- hydrogen-terminated silicon (100)-(2×1) with one hydrogen atom at each end of every dimer, band of the C-H stretch of CH2 bonded to C and N (the lower in wavenumber of 2 such; 2 modes per cell) at the reacting site after the step Si-H* + Hf(NEtMe)4 → Si-Hf(NEtMe)3* + HNEtMe, 1.2 nm² supercell: rev-vdW-DF2 (remark: the product may have lower forms) harmonic vibrational frequency (intensity-weighted average) 2863 cm^-1
- alpha-quartz SiO2 (space group P3221), B on Si's site next to interstitial K, charge 0, C1 symmetry, local vibrational mode: the highest of 2, in a phonon gap: RPBE at r²SCAN's lattice (remark: its lab check passed, but had no case like this; the structure may be metastable in r2SCAN) wave number within the harmonic approximation 939 cm^-1
- β-Si3N4(0001) covered with NH2 (6.0 nm⁻²) and NH (6.0 nm⁻²), band of the rock of CH3 bonded to N (the 3rd highest in wavenumber of 4 such; one mode per cell) at the reacting site after the step N-H* + SiMe2(NMe2)2 → N-SiMe2(NMe2)* + HNMe2, 1.5 nm² supercell: rev-vdW-DF2 (remark: such values missed their lab check in r2SCAN+rVV10; the product may have lower forms) wave number (harmonic) 1087 cm^-1